Q: What does HSE06//r2SCAN+rVV10 give for Cl-saturated Ge(111) (one Cl bonded to each top Ge atom) after 1.6 Cl per nm² has been adsorbed (1.25 nm^2 surface supercell) (remark: a rebuilt layer, which a real surface needn't reach; r2SCAN+rVV10 missed its lab check on level shifts)?
A: The highest occupied level of the slab's upper half (relative to vacuum) is -6.52 eV and the lowest unoccupied level of the slab's upper half (relative to vacuum) is -5.53 eV.

Task: estimate the r2SCAN+rVV10 result for I-covered Si(100) at 13.5 I atoms/nm², starting from the clean p(2×2) buckled-dimer surface (1.18 nm^2 surface supercell) (remark: a rebuilt layer, which a real surface needn't reach; this method missed its lab check on level shifts).
Answer: highest occupied level of the slab's upper half (relative to vacuum) -5.50 eV and lowest unoccupied level of the slab's upper half (relative to vacuum) -4.70 eV

Q: What does r2SCAN+rVV10 give for diamond(111), with one H on each top C atom, after adsorbing 2.3 O per nm² (0.88 nm^2 surface supercell) (remark: this method missed its lab check on level shifts)?
A: The highest occupied level of the slab's upper half (relative to vacuum) is -4.07 eV and the lowest unoccupied level of the slab's upper half (relative to vacuum) is -0.62 eV.